Simulation summary

At the r²SCAN level, Al2 S4 Sr1 in Fddd shows a calculated direct band gap of 4.22 eV.